crystal  symmetry  system  theory  remark  result
MgO  Fm-3m  Ga on Mg's site, in its lowest form at each charge  HSE06 hybrid DFT  not checked against measurements  (1+/1-) transition level above the valence band 5.69 eV; pressure coefficient of ε(+1/-1) − E$_{V}$ 48 meV/GPa; d(E$_{C}$ − E$_{T}$)/dp, +1/-1 level 17 meV/GPa
reaction Zn(iPr-amd)(C2H5)* → Zn(C2H5)* + iPr-amd* on Co(0001)  -  iPr-amd: N,N'-diisopropylacetamidinate  harmonic transition-state theory on RPBE//rev-vdW-DF2  the reactant is unbound in this method, so this means little  base-10 logarithm of the forward reaction rate constant in s⁻¹ at 200 °C 7.5; base-10 logarithm of the forward reaction rate constant in s⁻¹ at 300 °C 8.3; base-10 logarithm of the forward reaction rate constant in s⁻¹ at 400 °C 8.8
Ir(CH$_{2}$CHCH$_{2}$)$_{2}$(CH$_{2}$CCH$_{2}$)/Ir(111)  -  -  optB88-vdW//rev-vdW-DF2  the same calculation in rev-vdW-DF2 missed its lab check  E$_{form}$ (ref. Ir(s), CH$_{4}$(g), H$_{2}$(g)) 6.99 eV
dissociative electron ionisation of an isolated TiI4 molecule into TiI3⁺, atomic iodine and 2 outgoing electrons  -  -  B2GP-PLYP-D3(BJ)//ωB97X-D3(BJ)  not checked against measurements; includes a large, rough spin-orbit shift  thermochemical onset at 0 K 10.73 eV
shorted MIM capacitor with a wurtzite AlN(0001) dielectric and V(110) electrodes  -  8 cation planes thick, bcc V strained to fit the film, abrupt single-domain model, at the interface that the polarization points toward  r2SCAN+rVV10  not checked against measurements  out-of-plane separation Δz between the film's outermost cations and the electrode's terminating plane 2.56 Å; electrode rumpling (first atomic layer) 0.34 Å; electrode Bader charge (half nearest the interface) -0.82 e/nm²; avg. Bader charge, outermost film N -2.41 e; maximum height of the film's N atoms above its outermost cation plane -0.63 Å
Si-site B at the commensurate tetragonal WSi$_{2}$(110)/TiN(111) heterointerface, N-terminated on the TiN side  -  one impurity atom per 0.71 nm², near-coincidence match of 4:9 surface cells, in-plane rotation 0.2°, misfit accommodated by straining TiN 1.2% and 0.4%  RPBE  the same calculation in r2SCAN missed its lab check; an idealized interface, with no sites tried inside the TiN  change in Griffith work of interfacial separation per solute atom (Rice-Wang, negative if embrittling), solute on the TiN fracture surface 2.58 eV
HCl adsorbed on zinc-blende ZnS(110), with one H2S for each top Zn, a third of them split into SH and H  -  coverage 0.82 per nm², intact  ωB97M-V//r2SCAN+rVV10  not checked against measurements; the surface is metastable, as it has a lower form; at best metastable, as a reacted form is lower in r2SCAN+rVV10  adsorption energy E$_{ads}$ (negative = exothermic) -0.34 eV
OH-terminated α-cristobalite SiO$_{2}$(101) bearing 4.9 single Si–OH groups per square nanometer  -  C atom (bonded to 3 H and O; one of 4 alike) of intact adsorbed Sn(OMe)4, adsorbate coverage of 0.61 per nm²  HSE06 ΔSCF on r2SCAN+rVV10 geometries  its lab check passed, but had no case like this  C 1s BE (vs. E$_{vac}$ of the adsorbate-free surface, one-point calibration to experiment) 291.57 eV